DFT results

monoclinic ZrO2, defect pair of a niobium-for-zirconium substitution and the oxygen self-interstitial (Nb_Zr–O_i), charge 0, spin 1/2, about C1 symmetry, nucleus: O with 2 O at 2.03 to 2.31 Å and 3 Zr at 2.12 to 2.36 Å, part of the defect and with the most spin | r2SCAN on HSE06 geometries (remark: this charge is never the stable one; in a test radical the isotropic part was over 25% off the all-electron value) | Fermi contact hyperfine coupling a_iso of ¹⁷O: -88.7 MHz | A_dip(¹⁷O) (A∥ = A_iso + 2A_dip): -91.3 MHz
tetragonal SrTiO3 in I4/mcm, molybdenum-for-titanium substitution (MoTi), charge 0, spin 1, about C4h symmetry, nucleus: O with 1 Ti at 1.88 Å, 1 Mo at 2.02 Å and 4 Sr at 2.78 to 2.80 Å, 2.02 Å from the atom with the most spin, mean of 2 alike | PBEsol on HSE06 geometries (remark: some of the distortion may be the host's own) | Fermi contact hyperfine coupling a_iso of ¹⁷O: 2.97 MHz | A_dip(¹⁷O) (A∥ = A_iso + 2A_dip): 0.80 MHz | nuclear quadrupole coupling constant of ¹⁷O: -1.16 MHz | atomic spin population (Voronoi partitioning): 0.047 electrons
alpha-Al2O3, platinum-for-aluminum substitution (PtAl), charge -2, spin 1/2, about C1 symmetry, nucleus: O with 4 Al at 1.86 to 2.01 Å, 2.9 Å from the atom with the most spin | hybrid DFT (HSE06) (remark: this charge is never the stable one) | Fermi contact hyperfine coupling a_iso of ¹⁷O: -19.2 MHz | A_dip(¹⁷O) (A∥ = A_iso + 2A_dip): -3.44 MHz | nuclear quadrupole coupling constant of ¹⁷O: 2.37 MHz | ηQ: 0.29 | atomic spin population (Voronoi partitioning): 0.029 electrons | atomic s spin population ρs (PAW sphere): 0.002 electrons
ordered Hf0.5Zr0.5O2 in Pc, defect pair of a magnesium-for-hafnium substitution and a strontium-for-hafnium substitution (MgHf–SrHf), polar orthorhombic phase, Hf and Zr in alternate (001) planes, charge -1, spin 1/2, about C1 symmetry, nucleus: O with 1 O at 1.33 Å, 1 Mg at 2.04 Å, 1 Sr at 2.42 Å and 1 Zr at 2.50 Å, 1.33 Å from the atom with the most spin | PBEsol on HSE06 geometries (remark: this charge is never the stable one) | Fermi contact hyperfine coupling a_iso of ¹⁷O: -19.7 MHz | A_dip(¹⁷O) (A∥ = A_iso + 2A_dip): -67.2 MHz | atomic spin population (Voronoi partitioning): 0.379 electrons
hafnon (HfSiO4), defect pair of a lanthanum-for-hafnium substitution and interstitial hydrogen (La_Hf–H_i), charge +2, spin 1, about C1 symmetry, nucleus: O with 1 Si at 1.64 Å and 1 Hf at 2.07 Å, 6.67 Å from the atom with the most spin | r2SCAN on HSE06 geometries (remark: the defect's images may have set the spin's place; in a test radical the isotropic part was over 25% off the all-electron value) | Fermi contact hyperfine coupling a_iso of ¹⁷O: -42.7 MHz | A_dip(¹⁷O) (A∥ = A_iso + 2A_dip): -39.6 MHz
monoclinic HfO2 in P21/c, Sc on Hf's site next to W on Hf's site, charge +2, spin 1/2, about C1 symmetry, nucleus: O with 3 Hf at 2.04 to 2.18 Å, 2.74 Å from the atom with the most spin | DD-PBE0 on HSE06 geometries | Fermi contact hyperfine coupling a_iso of ¹⁷O: -9.04 MHz | A_dip(¹⁷O) (A∥ = A_iso + 2A_dip): -9.49 MHz | atomic spin population (Voronoi partitioning): 0.054 electrons
low quartz (SiO2), defect pair of a gallium-for-silicon substitution and interstitial lithium (Ga_Si–Li_i), charge +1, spin 1/2, about C1 symmetry, nucleus: O with 1 Si at 1.61 Å, 1 Ga at 1.81 Å and 1 Li at 1.94 Å, 3.02 Å from the atom with the most spin | hybrid DFT (HSE06) (remark: HSE06, which gave the structure, may spread the hole too far) | Fermi contact hyperfine coupling a_iso of ¹⁷O: -1.04 MHz | A_dip(¹⁷O) (A∥ = A_iso + 2A_dip): -4.25 MHz | nuclear quadrupole coupling constant of ¹⁷O: -5.15 MHz | ηQ: 0.50 | atomic spin population (Voronoi partitioning): 0.022 electrons | net p-electron spin within the atom's projector augmented-wave sphere: 0.020 electrons
beta-Ga2O3, defect pair of a beryllium-for-gallium substitution and a calcium-for-gallium substitution (BeGa–CaGa), charge -1, spin 1/2, on the Ga site with 4 O at a mean 1.84 Å and the Ga site with 6 O at a mean 2.00 Å, about C1 symmetry, nucleus: O with 1 Be at 1.73 Å, 1 Ga at 2.06 Å and 1 Ca at 2.33 Å, with the most spin | DD-PBE0 on HSE06 geometries | Fermi contact hyperfine coupling a_iso of ¹⁷O: -48.6 MHz | A_dip(¹⁷O) (A∥ = A_iso + 2A_dip): -128 MHz | nuclear quadrupole coupling constant of ¹⁷O: -14.6 MHz | atomic spin population (Voronoi partitioning): 0.864 electrons
rutile (TiO2), iridium-for-titanium substitution (IrTi), charge +2, spin 3/2, about D2h symmetry, nucleus: O with 1 Ir at 1.90 Å and 2 Ti at 2.06 Å, 1.9 Å from the atom with the most spin, mean of 4 alike | PBEsol on HSE06 geometries | Fermi contact hyperfine coupling a_iso of ¹⁷O: -2.56 MHz | A_dip(¹⁷O) (A∥ = A_iso + 2A_dip): 6.85 MHz | nuclear quadrupole coupling constant of ¹⁷O: -3.38 MHz | atomic spin population (Voronoi partitioning): 0.260 electrons
bixbyite In2O3 in Ia-3, Mg on In's site next to N on O's site, charge +2, spin 1, on the In site with 6 O at a mean 2.19 Å, about C1 symmetry, nucleus: O with 1 N at 1.26 Å and 1 Mg at 2.16 Å, 1.26 Å from the atom with the most spin | r2SCAN on HSE06 geometries (remark: in a test radical the isotropic part was over 25% off the all-electron value) | Fermi contact hyperfine coupling a_iso of ¹⁷O: -38.3 MHz | A_dip(¹⁷O) (A∥ = A_iso + 2A_dip): 25.4 MHz
MgO, defect pair of a gallium-for-magnesium substitution and interstitial hydrogen (Ga_Mg–H_i), charge -1, spin 1/2, about C3v symmetry, nucleus: O with 5 Mg at 1.94 to 2.24 Å and 1 H at 2.08 Å, 2.29 Å from the atom with the most spin, mean of 3 alike | hybrid DFT (HSE06) (remark: this charge is never the stable one) | Fermi contact hyperfine coupling a_iso of ¹⁷O: -13.1 MHz | A_dip(¹⁷O) (A∥ = A_iso + 2A_dip): -5.25 MHz | nuclear quadrupole coupling constant of ¹⁷O: 2.07 MHz | ηQ: 0.06 | atomic spin population (Voronoi partitioning): 0.030 electrons | atomic s spin population ρs (PAW sphere): 0.002 electrons
rutile GeO2 in P42/mnm, gallium-for-germanium substitution (GaGe), charge 0, spin 1/2, about Cs symmetry, nucleus: O with 2 Ge at 1.97 to 2.00 Å and 1 Ga at 2.06 Å, with the most spin | r2SCAN on HSE06 geometries (remark: in a test radical the isotropic part was over 25% off the all-electron value) | Fermi contact hyperfine coupling a_iso of ¹⁷O: -54.4 MHz | A_dip(¹⁷O) (A∥ = A_iso + 2A_dip): -70.7 MHz
ZnO, defect pair of a copper-for-zinc substitution and a tin-for-zinc substitution (CuZn–SnZn), charge +2, spin 1/2, about C1 symmetry, nucleus: O with 1 Sn at 1.95 Å, 2 Zn at 2.04 Å and 1 Cu at 2.30 Å, 2.3 Å from the atom with the most spin | r2SCAN on HSE06 geometries (remark: in a test radical the isotropic part was over 25% off the all-electron value) | Fermi contact hyperfine coupling a_iso of ¹⁷O: 5.38 MHz | A_dip(¹⁷O) (A∥ = A_iso + 2A_dip): -0.72 MHz
cubic Y2O3, defect pair of a calcium-for-yttrium substitution and a fluorine-for-oxygen substitution (CaY–FO), charge +1, spin 1/2, on the Y site with 6 O at a mean 2.28 Å, about C1 symmetry, nucleus: O with 3 Y at 2.31 to 2.55 Å and 1 Ca at 2.48 Å, with the most spin | DD-PBE0 on HSE06 geometries | Fermi contact hyperfine coupling a_iso of ¹⁷O: -37.2 MHz | A_dip(¹⁷O) (A∥ = A_iso + 2A_dip): -119 MHz | nuclear quadrupole coupling constant of ¹⁷O: -15.3 MHz | atomic spin population (Voronoi partitioning): 0.816 electrons
4H-SiC in P63mc, Ti on Si's site next to interstitial O, 4H polytype, charge +1, spin 1/2, on the quasi-cubic site of Si, about Cs symmetry, nucleus: O with 1 C at 1.37 Å, 1 Si at 1.69 Å and 1 Ti at 1.93 Å, part of the defect, 1.37 Å from the atom with the most spin | hybrid DFT (HSE06) | Fermi contact hyperfine coupling a_iso of ¹⁷O: -5.43 MHz | A_dip(¹⁷O) (A∥ = A_iso + 2A_dip): -11.7 MHz | nuclear quadrupole coupling constant of ¹⁷O: 9.01 MHz | ηQ: 0.64 | atomic spin population (Voronoi partitioning): 0.068 electrons | atomic s spin population ρs (PAW sphere): 0.001 electrons